Computed values

crystal & space group & system & method & remark & result \\
\hline
In-Ga-O in the amorphous phase (In:Ga at. ratio 1:2) & - & O atom (bonded to 1 In and 2 Ga; 2.94 Å from the defect) at an O vacancy holding one H (charge -1; as H on metal; the missing O was bonded to 1 In and 2 Ga; nearest metals Ga at 1.5 Å, In at 1.6 Å, Ga at 2.3 Å, Ga at 3.3 Å and In at 3.4 Å) & HSE06 on r2SCAN geometries & such values missed their lab check; a learned potential made the glass; metals trap two of the electrons, and in HSE06 such forms are almost never as stable as charge +1 & ¹⁷O NMR quadrupolar coupling parameter C_Q 5.89 MHz \\
Mg3CdTe4 & P-43m & scandium dopant on a cadmium site (ScCd), chemically ordered alloy & r2SCAN+rVV10 & - & shortest Sc–Te bond length, q = 0 2.86 Å; displacement of Sc from the lattice site in charge state 0 0.01 Å \\
atomic I adsorbed on Si-terminated C54-TiSi2(111) precovered with 4.4 CH3CH(CH3)O per nm² & - & slab area 1.36 × 10⁻¹⁴ cm² per cell & rev-vdW-DF2 & the surface itself rearranges; the layer rearranges into a higher form than its reference, and a lower one may exist; the layer has a lower arrangement that the search missed; the search may have missed a lower arrangement of the layer & shortest I–Si bond length between adsorbate and surface 2.79 Å; shortest I–Ti bond length between adsorbate and surface 3.11 Å \\
amorphous SiOₓ with x = 1.75 (modelled as Si40O70) & - & reaction Si-O + HCl → Si-Cl + H-O of one molecule with one Si-O bond, at one 1.64 Å bond picked for a low product, with the attacked Si bonded to 3 O and 1 Si, and the leaving O to 2 Si at an angle of 139° to the bond & transition-state theory on r2SCAN+rVV10 & not checked against measurements; the glass is a bond-switching model; rough, as the saddle's unstable mode wasn't resolved; no tunnelling or back reaction & log10 of the frequency factor in s⁻¹ at 900 °C, zero-point term included 12.3 \\
baddeleyite (zirconia) & - & nitrogen–titanium defect pair (NO–TiZr), charge +3, on the O site with 3 Zr at 2.05 to 2.16 Å, atom: N with 2 O at 1.44 to 1.46 Å, 1 Ti at 1.99 Å and 2 Zr at 2.49 to 2.84 Å, part of the defect & r2SCAN meta-GGA & - & net Bader charge on N in the ground state -0.18 e \\
clean 4H-SiC(11-20) surface & - & C atom (in CH3O; bonded to 3 H and O) of reacted MeOH (split into CH3O (on Si) and H (on C)), areal coverage of 0.93 per square nanometer & HSE06 ΔSCF on r2SCAN+rVV10 geometries & other products may be lower & binding energy E_b of the carbon 1s level with respect to the vacuum level of the surface without adsorbates (calibrated to one measured line) 291.08 eV; C 1s binding energy shift relative to the substrate peak 3.18 eV \\
Sb at the Cu(111)/Ta2N(0001) coincidence interface (trigonal Ta2N, Ta-terminated) & - & substituting for Cu 1.0 Å from the interface plane, one solute atom per 0.72 nm², matched at 13:9 surface cells, rotated by 13.9°, Ta2N strained by -1.2% and -1.2% & r2SCAN meta-GGA & not checked against measurements; an idealized interface, with no sites tried inside the Ta2N & solute segregation energy, referenced to a substitutional site in bulk Cu (negative values favour segregation) -0.20 eV \\
paratellurite (tellurium dioxide) & - & strontium dopant on a tellurium site (SrTe) & DD-RSH-CAM & this charge state isn't settled & shortest Sr–O bond length, q = 0 2.39 Å; displacement of Sr from the lattice site in charge state 0 0.65 Å; shortest Sr–O bond length, q = -2 2.39 Å; displacement of Sr from the lattice site in charge state -2 0.59 Å \\